First-principles data

PBEsol run on rhombohedral Hf₃Ta₃Zr₂V (R3) (remark: doubtful) finished: extinction coefficient k at 589 nm = 3.377
r2SCAN+rVV10 run on orthorhombic RbCsAu₄AsP (F222) (remark: doubtful) finished: extinction coefficient k at 589 nm = 1.977
r2SCAN run on monoclinic Sr₂TeSeV₄O₁₆ (C2/m) (remark: doubtful: two programs disagree under PBEsol) finished: extinction coefficient k at 589 nm = 0.082, extinction coefficient k at 193 nm = 1.228
PBEsol run on SrRu2O6 (P-31m) finished: extinction coefficient k at 589 nm = 0.166, refractive index at a wavelength of 193 nm = 2.371, extinction coefficient k at 193 nm = 1.357
PBEsol run on orthorhombic Nb₆AlGaC₂ (Amm2) (remark: doubtful: two programs disagree under PBEsol) finished: extinction coefficient k at 589 nm = 2.872
MGGAC run on InAlGa3Sb5 (Cm) (remark: doubtful) finished: extinction coefficient k at 589 nm = 0.218
WC run on cubic SnSO (P2₁3) (remark: doubtful) finished: extinction coefficient k at 589 nm = 0.675
r2SCAN+D4 run on monoclinic Bi₂Sb₂SeTe₅ (P2/m) (remark: doubtful) finished: extinction coefficient k at 589 nm = 3.803
r2SCAN run on tetragonal In₃AgGa₄S₈ (P4/m) (remark: doubtful) finished: extinction coefficient k at 589 nm = 0.539
PBEsol run on monoclinic Mg₂ZrAgAuGa₂ (P2/m) (remark: doubtful) finished: extinction coefficient k at 589 nm = 2.794
r2SCAN run on Bi2OS2 (Cmc21) (remark: doubtful: two programs disagree under PBEsol) finished: extinction coefficient k at 589 nm = 0.112
PBEsol run on Y2Cu8Al3Ga (P-4m2) (remark: doubtful) finished: extinction coefficient k at 589 nm = 3.021
r2SCAN+rVV10 run on triclinic Fe₂Ge₈As₃P₅ (P1) (remark: doubtful) finished: extinction coefficient k at 589 nm = 1.065
r2SCAN run on monoclinic NaAg₅As₂S₈ (Pm) (remark: doubtful) finished: extinction coefficient k at 589 nm = 0.434
PBEsol run on orthorhombic PtAuB₂ (F222) (remark: doubtful) finished: extinction coefficient k at 589 nm = 2.089